crystal, symmetry, method, largest atomic magnetic moment [Bohr magnetons], μ_0M_s [T], Fermi-level spin polarization magnitude [%], magnetic energy difference ΔE = E_other − E_FM (lowest-energy other order) [meV per magnetic atom]
Ti3Ag2, I4/mmm, r2SCAN, 1.17, 0.06, 31, -87